Compound; System; Theory; Remark; Result
vacant O site in a stack of (010)-oriented monoclinic ZrO2 between TiN(001) contacts with 5.5×10¹⁴ more O atoms per cm²; monoclinic ZrO2 region, 6.7 Å away from the last atomic plane of the electrode at interface 1, bonded to 3×Zr, 9.2×10¹³ cm⁻²; DFT-r2SCAN; "one site in one model; a lone defect's would differ; not checked against measurements"; "defect formation energy, EF set by the metal electrode, μ from the total energy of the O2 molecule 5.64 eV; E_scav of this O onto an interior N site of the electrode, that N pushed towards or into the interface (negative = favourable) 4.78 eV; energy to transfer this site's O onto an already vacant N site of the electrode (negative if energetically favourable) 0.79 eV; segregation energy of this site's O to the nearer interface (negative = segregation favored) 3.72 eV"
Mo vacancy in a stack of amorphous Al2O3 between Mo(110) electrodes; 4.4 Å into the electrode, measured from interface 1, bonded to 14×Mo, 8.9×10¹³/cm²; DFT-HSE06; "one site in one model; a hybrid's energy for a metal is a doubtful reference; not checked against measurements"; formation energy at the electrode's Fermi level (against bcc Mo) 3.73 eV
interstitial H in a stack of monoclinic HfO2(010) between TiN(001) electrodes with 3.7 more O per nm²; 2.7 Å inside the electrode from interface 1, 9.4×10¹³ per cm²; DFT-PBEsol; "one site in one model; its own relaxation would lower it; not checked against measurements"; defect formation energy, EF set by the metal electrode, μ from the total energy of the H2 molecule 1.96 eV
interstitial fluorine in an amorphous SiO2 stack between TiN(001) electrodes, enriched by 1.7 O per nm²; d = 2.0 Å from the electrode's outermost plane, interface 1, 8.6×10¹³ cm^-2; DFT-HSE06; "one site in one model; not checked against measurements"; defect formation energy, EF set by the metal electrode, μ from the total energy of the F2 molecule -4.65 eV
interstitial N in a stack of monoclinic HfO2(010) between Mo(110) electrodes with 5.6 more O per nm²; d = 1.2 Å from the electrode's outermost plane, interface 1, 9.4×10¹³ cm^-2; DFT-PBEsol; "one site in one model; includes another atom's leaving its site; not checked against measurements"; defect formation energy, EF set by the metal electrode, μ from the total energy of the N2 molecule -1.98 eV
substitutional C on the N site in the TiN(111)/orthorhombic Hf0.5Zr0.5O2/TiN(111) stack with 5.6 extra O atoms per nm²; 1.1 Å into the electrode, measured from interface 1, bonded to 6×Ti, 6.3×10¹³/cm²; DFT-PBEsol; "one site in one model; not checked against measurements"; defect formation energy at the Fermi energy of the electrode relative to graphite and N2 molecules 1.69 eV
extra O atom at an interstitial site in an Pt(111)/a-HfO2/Pt(111) sandwich; electrode side of interface 1, 2.9 Å from the interface, 9.9×10¹³ /cm²; DFT-r2SCAN; "one site in one model; not checked against measurements"; defect formation energy, EF set by the metal electrode, μ from the total energy of the O2 molecule 1.02 eV
an O vacancy in a stack of amorphous Al2O3 between Ru(0001) electrodes; 7.1 Å from the electrode's outer plane at interface 1, in the amorphous Al2O3, at a site bonded to 3 Al, 10.5×10¹³ per cm²; DFT-HSE06; "one site in one model; includes a wider rearrangement of the stack; run without spin; not checked against measurements"; "defect formation energy, EF set by the metal electrode, μ from the total energy of the O2 molecule 3.41 eV; ΔE(O at this site → O interstitial inside the metal electrode), negative if downhill 4.50 eV; segregation energy of this site's O to the nearer interface (negative = segregation favored) 0.38 eV"
interstitial H in a stack of orthorhombic Hf0.5Zr0.5O2 between W(001) electrodes; 1.5 Å from the electrode's outer plane at interface 2, 7.5×10¹³ per cm²; DFT-PBEsol; "one site in one model; not checked against measurements"; defect formation energy, EF set by the metal electrode, μ from the total energy of the H2 molecule -0.91 eV
interstitial N in a stack of monoclinic HfO2(010) between W(110) electrodes with 5.6 more O per nm²; 1.7 Å from the electrode's outer plane at interface 1, 9.4×10¹³ per cm²; DFT-HSE06; "one site in one model; the defect moves or rebonds away from this site; not checked against measurements"; defect formation energy, EF set by the metal electrode, μ from the total energy of the N2 molecule -1.13 eV
V_O in Pt(111)/a-SiO2/Pt(111); in a-SiO2, 10.5 Å from the outermost atomic plane of the electrode at interface 2, coordinated by 2 Si, 9.9×10¹³ cm⁻²; DFT-HSE06; "one site in one model; run without spin; not checked against measurements"; "defect formation energy, EF set by the metal electrode, μ from the total energy of the O2 molecule 5.70 eV; ΔE(O at this site → O interstitial inside the metal electrode), negative if downhill 6.37 eV; segregation energy of this site's O to the nearer interface (negative = segregation favored) 4.57 eV"
O vacancy in an O-enriched stack of amorphous SiO2 between Ru(0001) electrodes, 1.1 extra O per nm²; in a-SiO2, 6.0 Å from the outermost atomic plane of the electrode at interface 1, coordinated by 2 Si, 10.5×10¹³ cm⁻²; LAK; "one site in one model; not checked against measurements"; "defect formation energy, EF set by the metal electrode, μ from the total energy of the O2 molecule 5.02 eV; ΔE(O at this site → O interstitial inside the metal electrode), negative if downhill 5.89 eV; segregation energy of this site's O to the nearer interface (negative = segregation favored) 1.95 eV"
interstitial N in an Mo(110)-electroded amorphous SiO2 stack with an areal O excess of 1.8 nm⁻²; in the outermost atomic layer of the electrode at interface 1, areal density 8.9×10¹³ cm⁻²; DFT-HSE06; "one site in one model; includes a wider rearrangement of the stack; not checked against measurements"; defect formation energy, EF set by the metal electrode, μ from the total energy of the N2 molecule -1.73 eV
O vacancy in an m-HfO2(001) stack contacted on both sides by Ti3AlC(001) electrodes; monoclinic HfO2 region, 7.4 Å away from the last atomic plane of the electrode at interface 1, bonded to 3×Hf, 7.5×10¹³ cm⁻²; DFT-r2SCAN; "one site in one model; not checked against measurements"; "defect formation energy, EF set by the metal electrode, μ from the total energy of the O2 molecule 6.82 eV; ΔE(O at this site → O interstitial inside the metal electrode), negative if downhill 2.66 eV; energy to transfer this site's O onto an already vacant C site of the electrode (negative if energetically favourable) 1.19 eV; segregation energy of this site's O to the nearer interface (negative = segregation favored) 1.24 eV"
interstitial nitrogen in an amorphous HfO2 stack between TaN(001) electrodes, enriched by 4.8 O per nm²; d = 1.6 Å from the electrode's outermost plane, interface 1, 8.0×10¹³ cm^-2; DFT-HSE06; "one site in one model; not checked against measurements"; defect formation energy, EF set by the metal electrode, μ from the total energy of the N2 molecule 0.55 eV
O vacancy in a stack of amorphous HfO2 and amorphous SiO2 between TiN(001) electrodes with 1.7 more O per nm²; 9.0 Å from the electrode's outer plane at interface 2 (with the amorphous SiO2) and 1.8 Å from the boundary between the oxides, in the amorphous SiO2, at a site bonded to 2 Si, 8.6×10¹³ per cm²; LAK; "one site in one model; only metastable here; not checked against measurements"; "defect formation energy, EF set by the metal electrode, μ from the total energy of the O2 molecule 5.64 eV; ΔE(O at this site → O interstitial inside the metal electrode), negative if downhill 7.38 eV; energy to transfer this site's O onto an already vacant N site of the electrode (negative if energetically favourable) 1.16 eV; segregation energy of this site's O to the nearer interface (negative = segregation favored) 2.88 eV"
H on O's site in a stack of amorphous Al2O3 between TiN(001) electrodes with 5.2 more O per nm²; mixed Al/Ti site (2 Al, 1 Ti), 1.8 Å from the electrode's outermost plane at interface 1, 8.6×10¹³ cm⁻²; DFT-HSE06; "one site in one model; not checked against measurements"; defect formation energy at the electrode Fermi level, referenced to H2 and O2 molecules 4.52 eV
Ta on Hf's site in a stack of monoclinic HfO2(001) between TaC(001) electrodes; 3.3 Å from the electrode's outer plane at interface 1, in the monoclinic HfO2, at a site bonded to 1 C + 5 O, 7.5×10¹³ per cm²; DFT-r2SCAN; "one site in one model; the defect moves or rebonds away from this site; includes another atom's leaving its site; includes a wider rearrangement of the stack; not checked against measurements"; formation energy at the electrode's Fermi level (against bcc Ta and hcp Hf) 1.56 eV
Al_Ti in the TiN(001)/a-Ta2O5/TiN(001) stack with 5.2 excess O per nm²; outermost electrode layer at interface 1, site coordinated by 5 N + 1 O, 8.6×10¹³ cm⁻²; LAK; "one site in one model; not checked against measurements"; formation energy at the Fermi level of the electrode, with fcc Al and hcp Ti as reservoirs 1.71 eV
an O vacancy in a stack of amorphous Al2O3 between W(110) electrodes with 6.2 more O per nm²; 3.8 Å from the electrode's outer plane at interface 1, in the amorphous Al2O3, at a site bonded to 3 Al, 8.8×10¹³ per cm²; LAK; "one site in one model; only metastable here; includes a wider rearrangement of the stack; not checked against measurements"; "defect formation energy, EF set by the metal electrode, μ from the total energy of the O2 molecule 6.68 eV; ΔE(O at this site → O interstitial inside the metal electrode), negative if downhill 7.47 eV; segregation energy of this site's O to the nearer interface (negative = segregation favored) 2.38 eV"